Ca2GeO4(100) surface in Pnma, no. 62 by band alignment in G0W0 (on r2SCAN's bands) => E_vac − E_VBM (G0W0, lowest-energy surface) 6.52 eV, depth of the G0W0 conduction band minimum below the vacuum level at the most stable surface -0.02 eV
double perovskite WMnCa2O6, neutral missing W atom, in the tungsten-rich limit by r2SCAN+U => energy of formation 7.03 eV
BiHgTi6 in Pm-3, no. 200 by r2SCAN => K_0 108 GPa
Rh4YCa in F-43m, no. 216 by r2SCAN => shear modulus of elasticity 62 GPa, elastic modulus (E) 163 GPa
Ti4C3N in Pm-3m, no. 221 by OFR2 => ΔH_f -1.29 eV per atom
Hg2Sb2O7 in Fd-3m, no. 227 by r2SCAN+rVV10 => crystal density 9.03 g/cm³, E_hull (compound itself excluded from the hull) -70 meV atom⁻¹, cohesive energy 3.71 eV per atom
YGe3(010) surface in Cmcm, no. 63 by RPBE => adsorption energy of intact N2 (RPBE) -0.42 eV
Sr2AgZn in Amm2, (015) surface by r2SCAN => surface energy σ 0.53 J m⁻²
SO2 in Aea2, no. 41 by r2SCAN+rVV10 => shear modulus of elasticity 6 GPa, elastic modulus (E) 16 GPa
Os2NbGa in Fm-3m, (331) surface by r2SCAN => workfunction 4.50 eV
W3MoSe8 in P-6m2, Bi on Se's site by r2SCAN+rVV10, against HSE06's band edges => acceptor energy level E_A measured from the top of the valence band 0.20 eV, energy separation between the deepest defect level and the nearest band edge 0.20 eV, defect emission peak energy 1.16 eV, classical barrier for nonradiative carrier capture 5.07 eV
Si2S in Cmcm, no. 63 by HSE06+D3 => ΔH_f -0.27 eV per atom
RuSc16Pt15O56 in R-3m, no. 166 by r2SCAN (remark: the magnetic order is undecided) => max. atomic moment 1.17 Bohr magnetons, J_s 0.02 T
Ag5Au2 in C2/c by r2SCAN, harmonic => lowest optical phonon frequency ω_opt(Γ) in r2SCAN (< 0 if imaginary) 56 1/cm, r2SCAN frequency of the highest-lying Γ phonon before the LO-TO correction 159 1/cm, ω_min at cell-doubling q-points (r2SCAN, negative if imaginary) 33 1/cm, r²SCAN minimum phonon frequency (negative if imaginary, otherwise set to 0) 0 1/cm, highest phonon frequency calculated with r2SCAN 160 1/cm, phonon DOS centroid (r2SCAN) 100 1/cm
In2TeS2 in I4_1md, no. 109 by r2SCAN => shear modulus of elasticity 12 GPa, elastic modulus (E) 31 GPa
Sn2PbIr2 in P6_3/mmc, no. 194 by r2SCAN => atomic volume 21.3 Å³/atom